Computed values

HSE06 predicts that F on O's site in HfO2 (Pca21) (charge 0, spin 1/2, on the O site with 3 Hf at a mean 2.10 Å, about C1 symmetry) (remark: this charge is never the stable one; the electron may be partly the host's own) has a net spin on all the F atoms of 0.01 electrons, a net spin on all the Hf atoms of 0.64 electrons and a net spin on all the O atoms of 0.35 electrons.
DD-PBE0 on HSE06 geometries predicts that a pair made of interstitial F and interstitial F in c-In₂O₃ (q = -1, S = 1/2, approximately C1 symmetry) has a net spin on all the F atoms of 0.06 electrons, a net spin on all the In atoms of -0.02 electrons and a net spin on all the O atoms of 0.96 electrons.
PBEsol on HSE06 geometries predicts that a pair made of interstitial F and P at the Si position in quartz (SiO₂) (P3₂21, trigonal) (q = +1, S = 1/2, approximately C1 symmetry) (remark: HSE06, which gave the structure, may spread the hole too far) has a net spin on all the F atoms of 0.02 electrons, a net spin on all the O atoms of 0.98 electrons, a net spin on all the P atoms of 0.00 electrons and a net spin on all the Si atoms of 0.00 electrons.